Relaxed structures from a DFT study of HiPr-amd adsorbed on Al/Cu-terminated θ-CuAl2(101)

They can include metastable forms and reference structures, such as a clean host or a free molecule. Learned potentials proposed many of the starting structures, and made any amorphous part.

A slab (Al64C8Cu32H18N2), relaxed in rev-vdW-DF2 with the first 40 atoms held:
124
Lattice="14.366 0 0 -5.9777 13.0633 0 0 0 27.5" pbc="T T F"
Al 4.841 0.175 6
Al 9.481 1.808 6
Al -0.245 3.441 6
Al 4.395 5.074 6
Al 9.035 6.707 6
Al -0.691 8.339 6
Al 3.949 9.972 6
Al 8.589 11.605 6
Cu 0.677 1.055 6.348
Cu 5.317 2.688 6.348
Cu 9.958 4.321 6.348
Cu 0.232 5.954 6.348
Cu 4.872 7.587 6.348
Cu 9.512 9.22 6.348
Cu -0.214 10.852 6.348
Cu 4.426 12.485 6.348
Al 12.49 0.901 6.696
Al 2.764 2.534 6.696
Al 7.404 4.167 6.696
Al -2.322 5.8 6.696
Al 2.318 7.433 6.696
Al 6.958 9.066 6.696
Al -2.768 10.699 6.696
Al 1.872 12.332 6.696
Al 7.045 1.556 7.896
Al 11.685 3.189 7.896
Al 1.959 4.822 7.896
Al 6.599 6.455 7.896
Al -3.127 8.088 7.896
Al 1.513 9.721 7.896
Al 6.153 11.353 7.896
Al -3.573 12.986 7.896
Cu 4.492 1.402 8.244
Cu 9.132 3.035 8.244
Cu -0.594 4.668 8.244
Cu 4.046 6.301 8.244
Cu 8.686 7.934 8.244
Cu -1.04 9.567 8.244
Cu 3.6 11.2 8.244
Cu 8.24 12.833 8.244
Al 10.044 0.652 8.582
Al 0.31 2.274 8.591
Al 4.951 3.907 8.587
Al 9.589 5.54 8.583
Al -0.148 7.172 8.58
Al 4.483 8.818 8.591
Al 9.146 10.441 8.578
Al -0.569 12.064 8.609
Al 2.295 7.368 9.73
Al 6.936 9.017 9.747
Al -2.792 10.65 9.746
Al 12.472 0.857 9.758
Al 2.747 2.48 9.765
Al 7.389 4.12 9.763
Al -2.345 5.742 9.763
Al 1.87 12.313 9.752
Cu 3.635 0.097 10.141
Cu 8.28 1.742 10.136
Cu -1.45 3.36 10.147
Cu 3.189 4.984 10.145
Cu 7.829 6.623 10.144
Cu -1.9 8.252 10.14
Cu 7.389 11.524 10.133
Cu 2.729 9.94 10.23
Al 5.73 1.548 10.488
Al 10.366 3.16 10.505
Al 0.639 4.774 10.504
Al 5.285 6.392 10.502
Al 9.907 8.044 10.495
Al 0.172 9.686 10.531
Al 4.843 11.34 10.503
Al -4.895 12.956 10.503
Al 9.963 0.589 11.638
Al -0.223 7.088 11.637
Al 4.463 8.723 11.561
Al 9.069 10.38 11.636
Al -0.646 12.057 11.629
Al 0.236 2.205 11.652
Al 4.877 3.846 11.66
Al 9.513 5.472 11.65
Cu 7.438 0.371 12.005
Cu 12.072 1.982 12.036
Cu 2.347 3.596 12.036
Cu 6.99 5.24 12.038
Cu -2.749 6.867 12.031
Cu 1.897 8.451 11.966
Cu 6.552 10.145 12.022
Cu -3.182 11.775 12.021
Al 2.77 1.207 12.346
Al 2.301 6.085 12.348
Al 6.963 7.75 12.33
Al -2.81 9.37 12.278
Al 6.551 12.658 12.32
Al 7.412 2.851 12.356
Al 12.041 4.481 12.355
Al 1.788 11.047 12.442
H 4.001 11.02 13.566
H -0.353 10.553 14.115
N 2.126 10.746 14.366
C 3.594 10.903 14.595
H 3.916 8.749 14.65
H 3.448 13.057 14.848
H 5.37 9.732 14.93
H -2.736 11.023 14.852
H -1.948 8.491 15.018
C 4.293 9.657 15.147
N -0.055 10.494 15.097
H 5.045 12.369 15.225
C 3.961 12.202 15.315
C 1.263 10.57 15.354
C -2.294 11.161 15.85
H -1.976 12.21 15.936
C -1.529 8.736 16.007
C -1.12 10.21 16.073
H -0.667 8.075 16.179
H 4.182 9.527 16.232
H 3.711 12.192 16.385
H -3.078 10.967 16.596
H -2.296 8.517 16.764
C 1.658 10.457 16.803
H 2.733 10.525 16.94
H -0.708 10.415 17.069
H 1.317 9.497 17.216
H 1.186 11.262 17.386

A slab (Al64C8Cu32H18N2), relaxed in rev-vdW-DF2 with the first 40 atoms held:
124
Lattice="14.366 0 0 -5.9777 13.0633 0 0 0 27.5" pbc="T T F"
Al 4.841 0.175 6
Al 9.481 1.808 6
Al -0.245 3.441 6
Al 4.395 5.074 6
Al 9.035 6.707 6
Al -0.691 8.339 6
Al 3.949 9.972 6
Al 8.589 11.605 6
Cu 0.677 1.055 6.348
Cu 5.317 2.688 6.348
Cu 9.958 4.321 6.348
Cu 0.232 5.954 6.348
Cu 4.872 7.587 6.348
Cu 9.512 9.22 6.348
Cu -0.214 10.852 6.348
Cu 4.426 12.485 6.348
Al 12.49 0.901 6.696
Al 2.764 2.534 6.696
Al 7.404 4.167 6.696
Al -2.322 5.8 6.696
Al 2.318 7.433 6.696
Al 6.958 9.066 6.696
Al -2.768 10.699 6.696
Al 1.872 12.332 6.696
Al 7.045 1.556 7.896
Al 11.685 3.189 7.896
Al 1.959 4.822 7.896
Al 6.599 6.455 7.896
Al -3.127 8.088 7.896
Al 1.513 9.721 7.896
Al 6.153 11.353 7.896
Al -3.573 12.986 7.896
Cu 4.492 1.402 8.244
Cu 9.132 3.035 8.244
Cu -0.594 4.668 8.244
Cu 4.046 6.301 8.244
Cu 8.686 7.934 8.244
Cu -1.04 9.567 8.244
Cu 3.6 11.2 8.244
Cu 8.24 12.833 8.244
Al 10.035 0.641 8.588
Al 0.31 2.275 8.584
Al 4.928 3.909 8.579
Al 9.57 5.552 8.59
Al -0.134 7.177 8.579
Al 4.509 8.797 8.607
Al 9.155 10.451 8.581
Al -0.583 12.071 8.591
Al 7.38 4.091 9.714
Al 6.954 9.056 9.731
Al 12.474 0.857 9.762
Al 2.74 2.478 9.77
Al -2.344 5.752 9.751
Al 2.293 7.379 9.766
Al -2.785 10.654 9.763
Al 1.854 12.277 9.765
Cu 3.634 0.093 10.147
Cu 8.276 1.716 10.147
Cu -1.451 3.36 10.146
Cu -1.897 8.26 10.136
Cu 2.737 9.893 10.141
Cu 7.389 11.543 10.133
Cu 3.179 4.994 10.155
Cu 7.816 6.671 10.218
Al 5.73 1.493 10.5
Al 10.371 3.126 10.501
Al 0.625 4.781 10.496
Al 5.26 6.421 10.516
Al 9.921 8.078 10.505
Al 0.19 9.685 10.505
Al 4.837 11.348 10.486
Al -4.892 12.959 10.504
Al 4.865 3.808 11.608
Al 9.55 5.46 11.562
Al -0.225 7.119 11.636
Al 4.439 8.792 11.617
Al 9.063 10.39 11.641
Al 9.962 0.58 11.661
Al 0.233 2.207 11.652
Al -0.659 11.998 11.653
Cu 6.996 5.157 11.935
Cu 7.434 0.322 12.04
Cu 12.075 1.977 12.04
Cu 2.338 3.603 12.043
Cu -2.737 6.881 12.026
Cu 1.905 8.504 12.033
Cu 6.541 10.174 11.999
Cu -3.189 11.78 12.04
Al 12.044 4.485 12.335
Al 2.213 6.092 12.336
Al -2.748 9.39 12.329
Al 1.877 11 12.348
Al 2.759 1.214 12.357
Al 7.38 2.801 12.355
Al 6.894 7.793 12.369
Al 6.523 12.651 12.353
H 9.112 7.981 13.642
H 4.857 6.728 13.679
N 7.255 7.341 14.26
C 8.644 7.744 14.62
C 5.026 6.476 14.734
H 9.245 5.643 14.838
H 4.816 5.403 14.858
H 10.565 6.824 14.938
H 8.097 9.829 14.9
C 6.425 6.815 15.139
C 9.52 6.636 15.226
H 4.3 7.044 15.336
C 8.658 9.043 15.429
H 9.697 9.386 15.551
H 6.132 3.943 16.206
H 9.505 6.605 16.329
N 6.764 6.588 16.424
H 8.217 8.92 16.43
H 7.734 6.757 16.679
C 6.331 4.293 17.23
H 4.937 5.944 17.186
H 7.394 4.107 17.449
C 6.005 5.781 17.389
H 5.727 3.69 17.923
C 6.317 6.292 18.793
H 6.05 7.353 18.898
H 7.391 6.179 19.018
H 5.76 5.715 19.542

A slab (Al64C8Cu32H18N2), relaxed in rev-vdW-DF2 with the first 40 atoms held:
124
Lattice="14.366 0 0 -5.9777 13.0633 0 0 0 27.5" pbc="T T F"
Al 4.841 0.175 6
Al 9.481 1.808 6
Al -0.245 3.441 6
Al 4.395 5.074 6
Al 9.035 6.707 6
Al -0.691 8.339 6
Al 3.949 9.972 6
Al 8.589 11.605 6
Cu 0.677 1.055 6.348
Cu 5.317 2.688 6.348
Cu 9.958 4.321 6.348
Cu 0.232 5.954 6.348
Cu 4.872 7.587 6.348
Cu 9.512 9.22 6.348
Cu -0.214 10.852 6.348
Cu 4.426 12.485 6.348
Al 12.49 0.901 6.696
Al 2.764 2.534 6.696
Al 7.404 4.167 6.696
Al -2.322 5.8 6.696
Al 2.318 7.433 6.696
Al 6.958 9.066 6.696
Al -2.768 10.699 6.696
Al 1.872 12.332 6.696
Al 7.045 1.556 7.896
Al 11.685 3.189 7.896
Al 1.959 4.822 7.896
Al 6.599 6.455 7.896
Al -3.127 8.088 7.896
Al 1.513 9.721 7.896
Al 6.153 11.353 7.896
Al -3.573 12.986 7.896
Cu 4.492 1.402 8.244
Cu 9.132 3.035 8.244
Cu -0.594 4.668 8.244
Cu 4.046 6.301 8.244
Cu 8.686 7.934 8.244
Cu -1.04 9.567 8.244
Cu 3.6 11.2 8.244
Cu 8.24 12.833 8.244
Al 10.034 0.641 8.587
Al 0.308 2.274 8.582
Al 4.931 3.908 8.579
Al 9.57 5.552 8.591
Al -0.135 7.177 8.58
Al 4.513 8.798 8.611
Al 9.155 10.45 8.581
Al -0.583 12.071 8.592
Al 7.381 4.093 9.717
Al 6.955 9.055 9.734
Al 12.473 0.856 9.762
Al 2.738 2.477 9.765
Al -2.345 5.752 9.751
Al 2.293 7.387 9.755
Al -2.785 10.655 9.762
Al 1.856 12.275 9.765
Cu 3.634 0.093 10.147
Cu 8.275 1.716 10.146
Cu -1.454 3.358 10.145
Cu 3.179 4.991 10.146
Cu -1.897 8.26 10.135
Cu 2.743 9.891 10.146
Cu 7.389 11.543 10.133
Cu 7.815 6.669 10.219
Al 5.728 1.496 10.501
Al 10.368 3.127 10.502
Al 0.619 4.777 10.491
Al 5.256 6.421 10.527
Al 9.921 8.076 10.505
Al 0.19 9.688 10.503
Al 4.837 11.343 10.488
Al -4.892 12.96 10.505
Al 4.86 3.809 11.615
Al 9.547 5.461 11.566
Al -0.228 7.12 11.637
Al 4.436 8.789 11.65
Al 9.067 10.39 11.637
Al 9.961 0.579 11.66
Al 0.23 2.206 11.652
Al -0.659 12 11.655
Cu 6.989 5.159 11.941
Cu 7.433 0.323 12.038
Cu 12.073 1.976 12.039
Cu 2.333 3.603 12.034
Cu -2.738 6.881 12.025
Cu 1.899 8.512 12.035
Cu 6.54 10.175 11.998
Cu -3.189 11.781 12.039
Al 12.042 4.485 12.336
Al 2.22 6.104 12.283
Al -2.745 9.391 12.329
Al 2.76 1.217 12.356
Al 7.382 2.803 12.354
Al 6.915 7.797 12.372
Al 1.877 11.003 12.351
Al 6.521 12.652 12.353
H 9.08 7.916 13.623
H 4.922 6.699 13.721
N 7.212 7.35 14.261
H 3.296 5.659 14.607
C 8.612 7.728 14.615
N 5.117 6.523 14.716
H 9.233 5.641 14.773
H 8.114 9.833 14.842
C 6.35 6.848 15.135
H 10.518 6.831 15.053
C 9.456 6.613 15.24
H 4.92 3.918 15.36
C 3.996 5.885 15.435
C 8.698 9.06 15.364
H 9.748 9.389 15.398
H 2.983 7.766 15.823
C 4.338 4.534 16.062
H 3.402 3.999 16.279
H 9.32 6.523 16.326
C 3.256 6.849 16.364
H 8.334 8.993 16.399
C 6.693 6.59 16.574
H 7.142 5.591 16.675
H 2.33 6.372 16.718
H 7.41 7.324 16.945
H 4.896 4.62 17.004
H 5.8 6.628 17.202
H 3.845 7.13 17.249

A slab (Al64C8Cu32H18N2), relaxed in rev-vdW-DF2 with the first 40 atoms held:
124
Lattice="14.366 0 0 -5.9777 13.0633 0 0 0 27.5" pbc="T T F"
Al 4.841 0.175 6
Al 9.481 1.808 6
Al -0.245 3.441 6
Al 4.395 5.074 6
Al 9.035 6.707 6
Al -0.691 8.339 6
Al 3.949 9.972 6
Al 8.589 11.605 6
Cu 0.677 1.055 6.348
Cu 5.317 2.688 6.348
Cu 9.958 4.321 6.348
Cu 0.232 5.954 6.348
Cu 4.872 7.587 6.348
Cu 9.512 9.22 6.348
Cu -0.214 10.852 6.348
Cu 4.426 12.485 6.348
Al 12.49 0.901 6.696
Al 2.764 2.534 6.696
Al 7.404 4.167 6.696
Al -2.322 5.8 6.696
Al 2.318 7.433 6.696
Al 6.958 9.066 6.696
Al -2.768 10.699 6.696
Al 1.872 12.332 6.696
Al 7.045 1.556 7.896
Al 11.685 3.189 7.896
Al 1.959 4.822 7.896
Al 6.599 6.455 7.896
Al -3.127 8.088 7.896
Al 1.513 9.721 7.896
Al 6.153 11.353 7.896
Al -3.573 12.986 7.896
Cu 4.492 1.402 8.244
Cu 9.132 3.035 8.244
Cu -0.594 4.668 8.244
Cu 4.046 6.301 8.244
Cu 8.686 7.934 8.244
Cu -1.04 9.567 8.244
Cu 3.6 11.2 8.244
Cu 8.24 12.833 8.244
Al 10.04 0.644 8.579
Al 0.316 2.268 8.602
Al 4.96 3.919 8.58
Al 9.587 5.539 8.591
Al -0.135 7.173 8.588
Al 4.502 8.806 8.583
Al 9.123 10.44 8.578
Al -0.604 12.085 8.589
Al 2.759 2.525 9.731
Al -2.791 10.622 9.712
Al 12.464 0.846 9.767
Al 7.385 4.123 9.759
Al -2.341 5.746 9.763
Al 2.304 7.385 9.765
Al 6.932 9.008 9.766
Al 1.85 12.28 9.751
Cu 8.276 1.726 10.133
Cu -1.462 3.365 10.137
Cu 3.196 5.006 10.139
Cu 7.828 6.624 10.147
Cu -1.894 8.245 10.144
Cu 2.744 9.89 10.149
Cu 3.618 0.145 10.227
Cu 7.371 11.524 10.152
Al 5.728 1.547 10.505
Al 10.359 3.156 10.504
Al 0.646 4.812 10.485
Al 5.278 6.424 10.507
Al 9.928 8.016 10.497
Al 0.201 9.65 10.5
Al 4.82 11.313 10.5
Al -4.914 12.945 10.509
Al 9.953 0.588 11.635
Al 0.229 2.26 11.597
Al 9.064 10.333 11.59
Al -0.622 11.986 11.55
Al 4.869 3.855 11.657
Al 9.512 5.466 11.654
Al -0.209 7.106 11.661
Al 4.429 8.738 11.652
Cu -3.172 11.683 11.937
Cu 7.443 0.343 12.019
Cu 12.071 1.975 12.032
Cu 2.347 3.631 12.009
Cu 6.983 5.249 12.039
Cu -2.736 6.849 12.039
Cu 1.904 8.503 12.042
Cu 6.534 10.134 12.04
Al 7.435 2.861 12.32
Al 12.048 4.467 12.349
Al -2.779 9.327 12.344
Al 1.86 11.009 12.342
Al 6.423 12.628 12.338
Al 2.627 1.247 12.39
Al 2.329 6.113 12.357
Al 6.956 7.746 12.355
H 0.519 0.3 13.739
H 4.801 1.459 13.657
N 2.49 0.567 14.251
H 5.611 0.137 14.518
C 4.865 0.938 14.623
C 1.099 0.235 14.678
H -4.431 11.147 14.75
H 8.225 11.572 14.95
C 3.529 0.421 15.052
H 0.641 2.311 15.133
C -5.115 11.875 15.211
H 5.246 1.665 15.358
H -0.664 11.091 15.474
C 0.553 1.322 15.606
H -0.512 1.132 15.806
H -5.048 11.796 16.311
N -2.527 12.925 16.276
C -0.93 11.057 16.541
H -3.419 12.504 16.526
H 1.087 1.349 16.568
H -1.735 10.316 16.663
H 5.416 0.088 16.937
H -0.051 10.706 17.1
C -1.381 12.428 17.056
C -1.785 12.383 18.526
H -2.626 11.687 18.677
H 3.892 0.313 18.887
H -0.947 12.028 19.14
